First-principles data

When the step 1,3-cyclohexadiene* → cyclo[CH2CHCHCHCHCH]* + H* on Mo(110) bearing a precoverage of 10.7 F atoms per nm² (1.12 nm² cell, chd: 1,3-cyclohexadiene) is calculated with harmonic transition-state theory on RPBE//rev-vdW-DF2 (remark: the layer has a lower arrangement that the search missed; the layer rearranges into a higher form than its reference, and a lower one may exist; any barrier to entering the layer is left out; may be too fast, as any rise to the separated fragments isn't counted), the log10 of the reactive sticking coefficient at 300 °C, neglecting site blocking by the layer is -5.9. When a nearest-neighbor P_C–Be_Si pair in 4H-SiC (4H polytype, charge 0, spin 1/2, on the hexagonal site of Si and the quasi-cubic site of C, about C1 symmetry, nucleus: Be with 3 C at 1.81 to 1.85 Å and 1 P at 2.12 Å, part of the defect, 2.12 Å from the atom with the most spin) is calculated with HSE06, the ⁹Be hyperfine tensor principal value of least absolute size is -4.32 MHz, the middle in absolute value of the three ⁹Be principal hyperfine couplings is -5.10 MHz and the largest-magnitude principal ⁹Be hyperfine value is -7.79 MHz. We ran r2SCAN on diffusion of antimony in bulk rhodium (remark: this method missed its lab check) and found that its Sb_Rh–V_Rh pair migration barrier is 1.96 eV. We ran optB88-vdW//rev-vdW-DF2 on the Langmuir–Hinshelwood step RuH2(PF3)4* + H* → RuH(PF3)4* + H2* on H-precovered (13.6 H per nm²), Al-terminated RuAl(100) (slab area 1.61 × 10⁻¹⁴ cm² per cell) (remark: the same calculation in rev-vdW-DF2 missed its lab check on clean surfaces' barriers; the clean surface's value is doubtful; the clean surface's cell may differ in width) and found that its transition-state energy relative to that on the clean surface, both referenced to the gas phase is -0.77 eV. When an ordered monolayer of the alkyne C10H18 (R-C≡CH → RCC* + ½ H2, R = octyl) on bare Ir(111) (5.24 molecules per nm², 1 per cell) is calculated with r2SCAN+rVV10 on rev-vdW-DF2 geometries (remark: not checked against measurements; a thicker slab probably binds a little more strongly), the monolayer formation energy per molecule from the uncoated substrate and the vapor (negative values favorable) is -2.25 eV. When an ordered monolayer of the phosphonic acid C6H2F5O3P (R-PO(OH)2 → RPO3H* + ½ H2, R = pentafluorophenyl) on adsorbate-free Ag(111) surface (packing density 3.97 molecules/nm², 2 per supercell) is calculated with BEEF-vdW on rev-vdW-DF2 geometries (remark: not checked against measurements), the monolayer formation energy per molecule from the uncoated substrate and the vapor (negative values favorable) is -1.13 eV and the work function of the surface without the monolayer is 4.67 eV. We ran LAK on r2SCAN geometries on an O atom (bonded to 2 In and 1 Ga; 2.43 Å from the defect) at an O vacancy holding two H (charge 0; as two H on metals; the missing O was bonded to 3 In and 1 Ga; nearest metals In at 2.1 Å, Ga at 2.2 Å, In at 2.4 Å, In at 2.4 Å and Ga at 3.7 Å) in amorphous InGaZnO_x (In/Ga/Zn molar ratio 3/2/1) (remark: such values missed their lab check; a learned potential made the glass) and found that its ¹⁷O quadrupolar coupling constant C_Q is 4.41 MHz. When Ni_i in InP (indium phosphide) (charge state +1, 1 unpaired electron) is calculated with r2SCAN, the minimum principal value of the onsite force-constant tensor Φ_ii of the nickel atom is 2.2 eV/Å², the on-site force constant of Ni along the intermediate principal axis is 3.9 eV/Å² and the maximum principal value of the onsite force-constant tensor Φ_ii of the nickel atom is 6.2 eV/Å². When the reaction Sn* + 4 F* + 2 Hacnac(g) → Sn vacancy + SnF2(acnac)2(g) + 2 HF(g) (acnac = 4-iminopent-2-en-2-olate) at a top Sn atom (originally bonded to 6 F) on SnF4(001) (1.65 nm² cell) is calculated with rev-vdW-DF2//r2SCAN+rVV10 (remark: r2SCAN+rVV10 missed its lab check on which materials etch), the energy change of the overall reaction per etched atom is 2.42 eV. When an ordered monolayer of the sulfonic acid C18H38O3S (R-SO3H → RSO3* + H*, R = octadecyl, H* on a surface anion) on bare rutile TiO2(110) is calculated with r2SCAN+rVV10 on rev-vdW-DF2 geometries (remark: not checked against measurements; sensitive to the slab's thickness; a small difference, which magnifies errors), the ΔE per added molecule (2.61 → 3.49 molecules/nm², ΔE < 0 favorable) is -2.5 eV. We ran LAK on r2SCAN geometries on an O atom (bonded to 1 In and 3 Zn; to 2 In and 3 Zn without the defect; 3.95 Å from the defect) at interstitial H (charge +1; as a hydroxyl; nearest metals Zn at 2.4 Å, Zn at 2.5 Å, Zn at 2.5 Å, Zn at 2.6 Å and Zn at 2.6 Å) in indium zinc oxide (amorphous, 1 In per 5 Zn) (remark: such values missed their lab check; a learned potential made the glass; includes a lasting rearrangement of the glass) and found that its ¹⁷O quadrupolar coupling constant C_Q is 2.38 MHz. We ran r2SCAN on Ni_Rh in RhAl intermetallic (space group No. 221) (remark: not checked against measurements) and found that its defect formation energy of dissolved Ni, chemical potentials fixed by bulk Ni and bulk Rh is 1.34 eV. We ran PBEsol on the band of the Mo-O stretch of O bonded to Al and Mo (one mode per cell) at the reacting site after the step O-MoF5* + H2O → O-MoF4(OH)* + HF (earlier: MoF6 binds at O-H and loses F as HF) on hydroxylated α-Al2O3(0001) (15.3 bridging OH/nm²) (computational cell 1.4 nm² in area) (remark: not checked against measurements; the product may have lower forms) and found that its surface-normal component of the infrared intensity per cell is 130 km/mol. When a C atom (in CH3Cl2Si; bonded to 3 H and Si) of reacted SiMeCl3 (split into CH3Cl2Si (on O) and Cl (on Hf)) on am-HfO2 with a surface OH concentration of 6.7 per nm² (at a coverage of 0.84/nm²) is calculated with r2SCAN ΔSCF on r2SCAN+rVV10 geometries (remark: not checked against measurements; one small patch, and a learned potential made the glass; other products may be lower), the core-level C 1s binding-energy shift (relative to C bonded to 3 H and Si in gaseous SiMeCl3) is -1.87 eV, the initial-state part of the C 1s shift (relative to C bonded to 3 H and Si in gaseous SiMeCl3) is -0.72 eV and the final-state (screening) part of the C 1s shift (relative to C bonded to 3 H and Si in gaseous SiMeCl3) is -1.15 eV. When Nb_Si in low quartz (SiO2) is calculated with DD-RSH-CAM (remark: less sure for a partly filled d or f shell; a charge may not be stable; the carriers may be the host's own; the host's gap may be too wide; this method missed its lab check), the E_c − ε(2-/3-) is 0.22 eV. We ran binary-encounter-Bethe (BEB) theory on G0W0 levels//ωB97X-D3(BJ) on gaseous PMe2(SMe) (name: (methanethiolato)dimethylphosphine) (remark: not checked against measurements) and found that its total electron-impact ionization cross section Q_ion(70 eV) is 17.9 Å², its total electron-impact ionization cross section Q_ion(100 eV) is 16.9 Å², its total electron-impact ionization cross section Q_ion(200 eV) is 12.8 Å², its total electron-impact ionization cross section Q_ion(500 eV) is 7.25 Å² and its total electron-impact ionization cross section Q_ion(1000 eV) is 4.33 Å².